First-principles data

diamond cubic elemental silicon (Fd-3m, no. 227), defect pair of B on a lattice site and Co in an interstitial position (B<sub>Si</sub>–Co<sub>i</sub>), charge 0, spin 1, about C3v symmetry, nucleus: Co with 1 B at 2.17 Å and 9 Si at 2.44 to 2.79 Å, part of the defect and with the most spin | HSE06 (remark: transition-metal guests' couplings missed their lab check; the orbital term is left out, and may be large) | principal ⁵⁹Co hyperfine value (smallest in size) -117 MHz | principal ⁵⁹Co hyperfine value (middle in size) -134 MHz | principal ⁵⁹Co hyperfine value (largest in size) -134 MHz | core-polarization part of the isotropic ⁵⁹Co hyperfine coupling -227 MHz